Computed values

With Boltzmann equation in PET-MAD, on a structure that the potential relaxed and DFT didn't, we obtain for MgSc2O4 (magnesium scandium oxide) [Fd-3m, No. 227] (temperature: 300) an off-diagonal share of the lattice thermal conductivity at 300 K in an MLIP-based BTE calculation of 3.24 %, a relative contribution of four-phonon processes to the scattering of heat-carrying modes at 300 K, from the Boltzmann transport equation with a machine-learned potential of 2.7 %, a mean free path above which phonons carry half of the heat at 300 K (Boltzmann transport, machine-learned potential) of 102.7 nm, a lattice contribution to the a-axis thermal conductivity at 300 K (MLFF + BTE) of 23.21 W/m-K, a lattice thermal conductivity κ_b at 300 K from BTE calculations with an ML potential of 23.21 W/m-K and a c-axis κ_lat at 300 K from Boltzmann transport with a machine-learned force field of 23.21 W/m-K.

Calculations on Cu3BSe4 [I-42m] with HSE yield a ΔH_f of -0.19 eV atom⁻¹.